DFT results

Formula & Case & Functional & Remark & Result \\
\hline
the reaction BOC(CH3)(CHC(CH3)(O))* → acac* + B* on Mo(321) & acac: acetylacetonate & harmonic transition-state theory on r2SCAN+rVV10//rev-vdW-DF2 & the same calculation in rev-vdW-DF2 missed its lab check on barriers & log10(k_1/s⁻¹), forward step, T = 200 °C 7.3; log10(k_1/s⁻¹), forward step, T = 300 °C 8.3; log10(k_1/s⁻¹), forward step, T = 400 °C 9.0; 300 °C reverse rate constant per site at unit coverages, log10(k/s⁻¹) 5.3 \\
CH3C* dissociation into CH3* and C* on Ru(10-15) & - & harmonic transition-state theory on optB88-vdW//rev-vdW-DF2 & the same calculation in rev-vdW-DF2 missed its lab check on barriers & log10(k_1/s⁻¹), forward step, T = 200 °C 1.2; log10(k_1/s⁻¹), forward step, T = 300 °C 3.2; log10(k_1/s⁻¹), forward step, T = 400 °C 4.7; 300 °C reverse rate constant per site at unit coverages, log10(k/s⁻¹) 2.3 \\
decomposition of *HCOOH to *HCO and *OH on CH2CHCH2-modified Rh(111) (CH2CHCH2 coverage 3.0 nm⁻²) & surface cell area 1.01 nm² & harmonic transition-state theory on RPBE//rev-vdW-DF2 & the reactant is unbound in this method, so this means little & log10(k_1/s⁻¹), forward step, T = 200 °C 6.3; log10(k_1/s⁻¹), forward step, T = 300 °C 7.4; log10(k_1/s⁻¹), forward step, T = 400 °C 8.1 \\